Q: What does GGA-PBEsol give for polar orthorhombic (Pca21) Hf0.5Zr0.5O2 with La on 12.5% of the cation sites and Mo on 6.25% of the cation sites (stress-free, one quasi-random Hf13Zr13La4Mo2O64 cell, single domain, axis 1 the long one and 3 along the polarization as counted from fluorite) (remark: not checked against measurements)?
A: The piezoelectric constant d33,f of a clamped film (along c) is -5.51 pm/V.

Q: What does r2SCAN+rVV10 give for HfO2:Sn (Pca2₁, Sn on 6.25% of cation sites) ((001) film at 0% biaxial strain, one quasi-random Hf30Sn2O64 cell, single domain, axis 1 the long one and 3 along the polarization as counted from fluorite) (remark: not checked against measurements)?
A: The piezoelectric constant d33,f of a clamped film (along its normal) is -4.03 pm/V.

Q: What does r2SCAN+rVV10 give for Hf0.5Zr0.5O2:Ti (Pca2₁, Ti on 12.5% of cation sites) ((001) film at -2% biaxial strain, one quasi-random Hf14Zr14Ti4O64 cell, single domain, axis 1 the long one and 3 along the polarization as counted from fluorite) (remark: not checked against measurements)?
A: The piezoelectric constant d33,f of a clamped film (along its normal) is -2.18 pm/V.